Calculated properties

- tetragonal NaCrN₂ (I-42d): PBE (remark: doubtful) spin polarisation near the Fermi level 45.37 %
- monoclinic NiAg₂Cu₃ (C2/m): PBEsol density of states within about 0.2 eV of the Fermi energy 0.449 states/eV per atom